Simulation summary

Task: estimate the rev-vdW-DF2 result for Ge2SSe (space group P21/m) (+3% shear strain between [100] and [010]).
Answer: hole effective mass (harmonic mean over directions) 0.500 m_0, strain energy 2.653 meV per atom and shear component of the stress tensor 1.286 GPa